DFT results

Compound, Symmetry, Functional, PdSi–PdGe mixing energy (P213 endmembers as reference) [meV per atom]
rhombohedral ordered PdSi₀.₇₅Ge₀.₂₅, R3, PBE, 6.382